Computed values

At the r²SCAN level, an In atom (bonded to 5 O; 3.20 Å from the defect) at interstitial H (charge -1; as H on metal; nearest metals Ga at 1.6 Å, Zn at 2.0 Å, Ga at 2.6 Å, Zn at 3.1 Å and In at 3.2 Å) in low-density a-InGaZnO$_{4}$ model with ρ = 5.53 g·cm⁻³ (remark: not checked against measurements; a learned potential made the glass; usually not the lowest form at this charge; without the cell's charged background, about 0.2 eV higher per unit of positive charge; with the core hole its sign may differ) shows an In 1s binding energy shift in the initial-state approximation, relative to the In mean in the pristine film of -0.21 eV and an initial-state ΔBE(In 1s) vs. the same atom without the defect of 0.04 eV.